| Compound | Space group | Method | Cell volume per atom [Å³ per atom] |
|---|---|---|---|
| HgZn2CdTe4 | No. 6 | revPBE0 | 33 |